First-principles data

compound	space group	theory	result	experimental value
Hg	P6/mmm	DFT-r2SCAN	crystal density 12.31 g/cc; energy relative to the most stable decomposition products -4 meV per atom; cohesive energy E_c 0.47 eV/atom; DOS at the Fermi level 0.152 per eV per atom	Hg (solid, R-3m): density = 14.26 g/cm³ (single crystal, 227 K), cohesive energy = 15 kcal/mol
Mo3BC	Cmcm	DFT-r2SCAN	crystal density 8.90 g/cc; energy relative to the most stable decomposition products 20 meV per atom; cohesive energy E_c 6.41 eV/atom; DOS at the Fermi level 0.45 per eV per atom	-
trigonal Bi4GeTe7	P-3m1, #164	r2SCAN+rVV10	crystal density 7.44 g/cc; energy relative to the most stable decomposition products 3 meV per atom; cohesive energy E_c 2.87 eV/atom	density = 7.638 g/cm³ (trigonal, calculated from lattice parameters)
tetragonal Nd-Pd-Ag compound NdPd2Ag5	I4/mmm, #139	DFT-r2SCAN	crystal density 10.25 g/cc; energy relative to the most stable decomposition products 4 meV per atom; DOS at the Fermi level 0.20 per eV per atom	-
HgPSe3	P-31m	r2SCAN+rVV10	crystal density 6.10 g/cc; cohesive energy E_c 2.65 eV/atom	HgPSe3 (monoclinic, C2/c): density = 6.2 g/cm³ (calculated from X-ray cell)
tetragonal beryllium fluoride BeF2	P-4m2, #115	DFT-PBE	crystal density 1.39 g/cc; energy relative to the most stable decomposition products 11 meV per atom; cohesive energy E_c 5.26 eV/atom	BeF2 (amorphous, vitreous): density = 2 g/cm³; BeF2 (phase not stated): cohesive energy = 5.187 eV per atom
trigonal calcium magnesium arsenide CaMg2As2	P-3m1, #164	r2SCAN+rVV10	crystal density 3.43 g/cc; energy relative to the most stable decomposition products -112 meV per atom; cohesive energy E_c 3.53 eV/atom	density = 3.4 g/cm³ (Al2CaSi2 type, X-ray density)
monoclinic SiH2S	P21/c, #14	r2SCAN+D4	crystal density 1.72 g/cc	-
monoclinic Ti-Ni-Be compound Ti3Ni4Be5	C2/m, #12	DFT-r2SCAN	crystal density 5.40 g/cc; cohesive energy E_c 4.67 eV/atom; DOS at the Fermi level 0.72 per eV per atom	-
NaMn2AsTe	P3m1	r2SCAN+rVV10	crystal density 4.65 g/cc; cohesive energy E_c 3.36 eV/atom	-
orthorhombic barium nickel silicide BaNi2Si2	Cmcm, #63	DFT-r2SCAN	crystal density 5.23 g/cc; energy relative to the most stable decomposition products -44 meV per atom; cohesive energy E_c 4.73 eV/atom; DOS at the Fermi level 0.31 per eV per atom	-
tetragonal lithium chromium titanium oxide LiCrTiO4	P-4m2, #115	r2SCAN+U	crystal density 3.92 g/cc; energy relative to the most stable decomposition products 8 meV per atom	-
monoclinic Hg3O6S	Cm, #8	r2SCAN+rVV10	crystal density 8.39 g/cc; energy relative to the most stable decomposition products 24 meV per atom; cohesive energy E_c 3.15 eV/atom	Hg3O6S (P3121): density = 8.41 g/cm³ (pycnometer)
trigonal rubidium gadolinium oxide Rb3Gd5O9	P3m1, #156	DFT-r2SCAN	crystal density 6.81 g/cc; energy relative to the most stable decomposition products 51 meV per atom; cohesive energy E_c 5.88 eV/atom	-
AlB2-type TiB2	P6/mmm, #191	DFT-PBE	crystal density 4.50 g/cc; energy relative to the most stable decomposition products -334 meV per atom; cohesive energy E_c 6.99 eV/atom; DOS at the Fermi level 0.13 per eV per atom	density = 4.52 g/cm³ (hexagonal, theoretical density), cohesive energy = 6.53 eV per atom (hexagonal, atomization energy from thermochemical data at 298 K)
triclinic sodium calcium manganese oxide Na3CaMnO5	P1, #1	DFT-r2SCAN	crystal density 3.36 g/cc; cohesive energy E_c 4.29 eV/atom	-
trigonal uranium tungsten carbide U2WC3	P-3m1, #164	DFT-r2SCAN	crystal density 14.73 g/cc; energy relative to the most stable decomposition products 117 meV per atom; cohesive energy E_c 7.18 eV/atom; DOS at the Fermi level 0.70 per eV per atom	-
tetragonal potassium uranium oxide K2U3O10	I4/mmm, #139	r2SCAN+U	crystal density 7.08 g/cc; energy relative to the most stable decomposition products 133 meV per atom	-
tetragonal lithium boride LiB3	P4/mbm, #127	DFT-r2SCAN	crystal density 1.78 g/cc; energy relative to the most stable decomposition products -80 meV per atom; cohesive energy E_c 5.31 eV/atom; DOS at the Fermi level 0.01 per eV per atom	-
K2S2O7	Cm	DFT-r2SCAN	crystal density 2.47 g/cc; cohesive energy E_c 4.28 eV/atom	K2S2O7 (monoclinic, C2/c): density = 2.512 g/cm³
orthorhombic manganese iron silicide Mn4Fe2Si3	Amm2, #38	DFT-r2SCAN	crystal density 6.15 g/cc; energy relative to the most stable decomposition products 25 meV per atom; cohesive energy E_c 4.35 eV/atom; DOS at the Fermi level 0.55 per eV per atom	-
Ni3Al4Si3	Im-3m	DFT-r2SCAN	crystal density 4.43 g/cc; cohesive energy E_c 4.43 eV/atom; DOS at the Fermi level 0.457 per eV per atom	-
hexagonal barium beryllium titanium oxide BaBeTiO4	P63, #173	DFT-r2SCAN	crystal density 4.24 g/cc; energy relative to the most stable decomposition products 74 meV per atom; cohesive energy E_c 6.34 eV/atom	-
trigonal CaPtO6H6	P-31c, #163	r2SCAN+rVV10	crystal density 4.21 g/cc; cohesive energy E_c 4.14 eV/atom	-
monoclinic Be2LuLaBaO6	Cm, #8	DFT-r2SCAN	crystal density 6.51 g/cc; energy relative to the most stable decomposition products 63 meV per atom; cohesive energy E_c 6.45 eV/atom	-
trigonal Mn2Mg2AsBr5	P-3m1, #164	r2SCAN+U+rVV10	crystal density 4.13 g/cc; energy relative to the most stable decomposition products 31 meV per atom	-
orthorhombic potassium molybdenum selenide KMoSe2	Cmmm, #65	DFT-r2SCAN	crystal density 4.37 g/cc; energy relative to the most stable decomposition products 181 meV per atom; cohesive energy E_c 3.65 eV/atom	-
monoclinic potassium niobium molybdenum oxide K2Nb2MoO9	Pm, #6	DFT-r2SCAN	crystal density 4.58 g/cc; cohesive energy E_c 5.82 eV/atom	-
trigonal barium magnesium antimonide BaMg2Sb2	P-3m1, #164	DFT-r2SCAN	crystal density 4.38 g/cc; energy relative to the most stable decomposition products -112 meV per atom; cohesive energy E_c 3.08 eV/atom	density = 4.47 g/cm³ (Al2CaSi2 type, X-ray density)
cubic lead chromium tantalum oxide Pb2CrTaO6	Fm-3m, #225	DFT-r2SCAN	crystal density 9.86 g/cc; cohesive energy E_c 5.64 eV/atom	-
BaNiP2	Cmcm	DFT-r2SCAN	crystal density 4.32 g/cc; energy relative to the most stable decomposition products 17 meV per atom; cohesive energy E_c 4.29 eV/atom	-
triclinic PbAs2S4	P1, #1	DFT-PBE	crystal density 3.81 g/cc; energy relative to the most stable decomposition products 44 meV per atom; cohesive energy E_c 3.23 eV/atom	PbAs2S4 (sartorite, P21/c): density = 5.1 g/cm³ (single crystal)